Computed values

PBEsol run on NaAlS2 [I4/mcm, tetragonal] finished: optical permittivity ε_opt = 4.86, min. optical phonon freq. (Γ point) = 83 cm⁻¹, highest Γ-point phonon frequency including LO–TO splitting = 488 cm⁻¹, Na vibrational wavenumber (in phase with its own images) = 129 cm⁻¹
r²SCAN run on PbP2O7 [P212121, orthorhombic] finished: optical permittivity ε_opt = 3.26, min. optical phonon freq. (Γ point) = -56 cm⁻¹, highest Γ-point phonon frequency including LO–TO splitting = 1237 cm⁻¹
r²SCAN run on PtGa2Te4 [I4/m, tetragonal] finished: optical permittivity ε_opt = 11.84
r²SCAN run on Nd2WO6 [P212121, orthorhombic] finished: optical permittivity ε_opt = 4.36, min. optical phonon freq. (Γ point) = 61 cm⁻¹, highest Γ-point phonon frequency including LO–TO splitting = 834 cm⁻¹, mean polar phonon frequency = 187 cm⁻¹
r²SCAN run on ζ-V2O5 [C2/m] finished: optical permittivity ε_opt = 5.01, frequency of the lowest-lying optical mode = 80 cm⁻¹, highest Γ-point phonon frequency including LO–TO splitting = 1132 cm⁻¹, refractive index for light polarised along the slowest principal axis = 2.47, max. principal BEC of V = 7.08 e [experiment: V2O5 (Pmmn): electronic permittivity = 4]
r²SCAN run on ScV3O9 [R32, rhombohedral] finished: optical permittivity ε_opt = 3.54, frequency of the lowest-lying optical mode = 36 cm⁻¹, highest Γ-point phonon frequency including LO–TO splitting = 1017 cm⁻¹, wavenumber span over which the real part of the dielectric function ε1 is negative, within 770 to 1250 cm⁻¹ = 123 cm⁻¹
r²SCAN run on Zn(HCO2)(OH) [Cc, monoclinic] finished: optical permittivity ε_opt = 2.66, min. optical phonon freq. (Γ point) = 42 cm⁻¹, highest Γ-point phonon frequency including LO–TO splitting = 3766 cm⁻¹
r²SCAN run on LiF [P63/mmc, hexagonal] finished: optical permittivity ε_opt = 1.86, frequency of the lowest-lying optical mode = 248 cm⁻¹, highest Γ-point phonon frequency including LO–TO splitting = 681 cm⁻¹, polar coupling factor 1/ε(∞) − 1/ε(0) = 0.371 [experiment: LiF (Fm-3m): electronic permittivity = 1.93 (low temperature)]
r²SCAN run on YAgS2 [Fd-3m, cubic] finished: optical permittivity ε_opt = 6.66, frequency of the lowest-lying optical mode = 11 cm⁻¹, highest Γ-point phonon frequency including LO–TO splitting = 307 cm⁻¹, Ag vibrational wavenumber (in phase with its own images) = 43 cm⁻¹
r²SCAN run on CsTaWO6 [R3m] finished: optical permittivity ε_opt = 4.74, frequency of the lowest-lying optical mode = 148 cm⁻¹, highest Γ-point phonon frequency including LO–TO splitting = 929 cm⁻¹, wavenumber span over which the real part of the dielectric function ε1 is negative, within 770 to 1250 cm⁻¹ = 37 cm⁻¹
r²SCAN run on InNbWO6 [Imma, orthorhombic] finished: optical permittivity ε_opt = 5.95, min. optical phonon freq. (Γ point) = -175 cm⁻¹, highest Γ-point phonon frequency including LO–TO splitting = 958 cm⁻¹
r²SCAN run on In2Sn17 [P1, triclinic] finished: optical permittivity ε_opt = 20.55
r²SCAN run on V2O3(SO4)2 [P21/c, monoclinic] finished: optical permittivity ε_opt = 3.35, frequency of the lowest-lying optical mode = 62 cm⁻¹, highest Γ-point phonon frequency including LO–TO splitting = 1256 cm⁻¹, polar coupling factor 1/ε(∞) − 1/ε(0) = 0.198
r²SCAN run on Na3TlF6 [P-31c, trigonal] finished: optical permittivity ε_opt = 2.02, min. optical phonon freq. (Γ point) = 37 cm⁻¹, highest Γ-point phonon frequency including LO–TO splitting = 470 cm⁻¹
r²SCAN run on Rb6W2MoO12 [Fddd, orthorhombic] finished: optical permittivity ε_opt = 2.43, min. optical phonon freq. (Γ point) = 7 cm⁻¹, highest Γ-point phonon frequency including LO–TO splitting = 937 cm⁻¹
r²SCAN run on ThSe2 [P-62m, hexagonal] finished: optical permittivity ε_opt = 10.21, frequency of the lowest-lying optical mode = 42 cm⁻¹, highest Γ-point phonon frequency including LO–TO splitting = 216 cm⁻¹, combined spectral width of the hyperbolic regions = 111 cm⁻¹, lowest polar phonon frequency = 47 cm⁻¹
r²SCAN run on Ac2Zr3O9 [Pmma] finished: optical permittivity ε_opt = 4.34, min. optical phonon freq. (Γ point) = 36 cm⁻¹, highest Γ-point phonon frequency including LO–TO splitting = 803 cm⁻¹, mean polar phonon frequency = 98 cm⁻¹
r²SCAN run on HoCu3I6 [Pmn21, orthorhombic] finished: optical permittivity ε_opt = 4.72, min. optical phonon freq. (Γ point) = 16 cm⁻¹, highest Γ-point phonon frequency including LO–TO splitting = 193 cm⁻¹, mean polar phonon frequency = 88 cm⁻¹
r²SCAN run on lithium sodalite (Li4Al3Si3O12Cl) finished: optical permittivity ε_opt = 2.36, min. optical phonon freq. (Γ point) = 104 cm⁻¹, highest Γ-point phonon frequency including LO–TO splitting = 1052 cm⁻¹, mean polar phonon frequency = 263 cm⁻¹
r²SCAN run on tetragonal scheelite BiVO4 [I41/a, tetragonal] finished: optical permittivity ε_opt = 6.46, frequency of the lowest-lying optical mode = 55 cm⁻¹, highest Γ-point phonon frequency including LO–TO splitting = 887 cm⁻¹
r²SCAN run on Li2TiCl6 [C2/m, monoclinic] finished: optical permittivity ε_opt = 3.58
r²SCAN run on beta-NaFeO2-type MgSiN2 finished: optical permittivity ε_opt = 4.08, frequency of the lowest-lying optical mode = 223 cm⁻¹, highest Γ-point phonon frequency including LO–TO splitting = 1036 cm⁻¹, polar coupling factor 1/ε(∞) − 1/ε(0) = 0.125
r²SCAN run on Ruddlesden-Popper Ba2SnO4 [I4/mmm] finished: optical permittivity ε_opt = 3.99, min. optical phonon freq. (Γ point) = 91 cm⁻¹, highest Γ-point phonon frequency including LO–TO splitting = 664 cm⁻¹, mean polar phonon frequency = 161 cm⁻¹
r²SCAN run on KNO3 [P63/mmc, hexagonal] finished: optical permittivity ε_opt = 2.07, min. optical phonon freq. (Γ point) = -80 cm⁻¹, highest Γ-point phonon frequency including LO–TO splitting = 1476 cm⁻¹
r²SCAN run on Rb2SiF6 [Fm-3m, cubic] finished: optical permittivity ε_opt = 1.89, min. optical phonon freq. (Γ point) = 85 cm⁻¹, highest Γ-point phonon frequency including LO–TO splitting = 790 cm⁻¹
r²SCAN run on NaTlBr4 [I-42m, tetragonal] finished: optical permittivity ε_opt = 3.42
r²SCAN run on Rb6HgS4 [P63mc, hexagonal] finished: optical permittivity ε_opt = 3.63
r²SCAN run on BaY2Si3O10 [P21/m, monoclinic] finished: optical permittivity ε_opt = 3.05, min. optical phonon freq. (Γ point) = 63 cm⁻¹, highest Γ-point phonon frequency including LO–TO splitting = 1084 cm⁻¹, mean polar phonon frequency = 123 cm⁻¹
r²SCAN run on KCu3S2 [C2/m, monoclinic] finished: optical permittivity ε_opt = 7.18, min. optical phonon freq. (Γ point) = 50 cm⁻¹, highest Γ-point phonon frequency including LO–TO splitting = 325 cm⁻¹
PBEsol run on CsScO2 [I-42d] finished: optical permittivity ε_opt = 3.57, min. optical phonon freq. (Γ point) = 54 cm⁻¹, highest Γ-point phonon frequency including LO–TO splitting = 745 cm⁻¹, mean polar phonon frequency = 75 cm⁻¹
r²SCAN run on LuCl3 [Fm-3m, cubic] finished: optical permittivity ε_opt = 5.53
r²SCAN run on MoTeSe [Pnma] finished: optical permittivity ε_opt = 13.10, min. optical phonon freq. (Γ point) = 15 cm⁻¹, highest Γ-point phonon frequency including LO–TO splitting = 323 cm⁻¹